Calculated properties

1. hcp Ag (P63/mmc): DFT (LDA) D(E) averaged from about 0.4 eV below to about 0.4 eV above EF 0.285 states/eV per atom
2. Ba2Ag4Sn3Ge (P-4m2), neutral Ag-on-Sn antisite (4-fold site), 30-atom cell: rev-vdW-DF2 D(E) averaged from about 0.4 eV below to about 0.4 eV above EF 0.472 states/eV per atom
3. La₅InAl₄ (P4/mmm), neutral La vacancy defect (site 3 of 3), simulation box of 40 atoms: DFT-PBEsol D(E) averaged from about 0.4 eV below to about 0.4 eV above EF 0.692 states/eV per atom
4. Pt6AuGa (P4/mmm): r2SCAN+SOC D(E) averaged from about 0.4 eV below to about 0.4 eV above EF 0.820 states/eV per atom
5. V₄N₃ (I4/mmm), Ti substituting for vanadium (5-fold site), 1-in-20 replacement: r2SCAN+rVV10 D(E) averaged from about 0.4 eV below to about 0.4 eV above EF 0.594 states/eV per atom
6. YScB₄ (P6/mmm), neutral Y antisite on the Sc site, simulation box of 24 atoms: DFT-HSE06 D(E) averaged from about 0.4 eV below to about 0.4 eV above EF 0.237 states/eV per atom
7. ScHfPt6 (P4/mmm), neutral Hf-on-Sc antisite, 32-atom cell: DFT-r2SCAN D(E) averaged from about 0.4 eV below to about 0.4 eV above EF 0.379 states/eV per atom
8. SrCuO2 (Cmcm), W substituting for Cu, 12.5% W: DFT-HSE06 (remark: doubtful: the cells may differ in a second way, such as a distortion that only some of them made, so their differences needn't come from the stated change) D(E) averaged from about 0.4 eV below to about 0.4 eV above EF 0.109 states/eV per atom
9. Co₂PdNi (P6̄m2): r2SCAN-L D(E) averaged from about 0.4 eV below to about 0.4 eV above EF 1.041 states/eV per atom, spin polarisation of the electronic states near the Fermi level -68.38 %, largest atomic spin magnetic moment 1.814 μB
10. Hf₃VIr₁₂ (P4/mmm), Pd substituting for Ir (site 2 of 5), 1-in-24 replacement: DFT-r2SCAN D(E) averaged from about 0.4 eV below to about 0.4 eV above EF 0.590 states/eV per atom
11. Fe4IrCoSi2 (P-4m2), Sn substituting for Si, 1 in 8: DFT-HSE06 D(E) averaged from about 0.4 eV below to about 0.4 eV above EF 0.238 states/eV per atom, spin polarisation of the electronic states near the Fermi level 18.84 %, net spin magnetisation per cell 48 μB, largest atomic spin magnetic moment 3.190 μB
12. KBaTa₂O₆ (Fm3̄m), neutral Ta vacancy defect, simulation box of 30 atoms: DFT-HSE06 D(E) averaged from about 0.4 eV below to about 0.4 eV above EF 0.380 states/eV per atom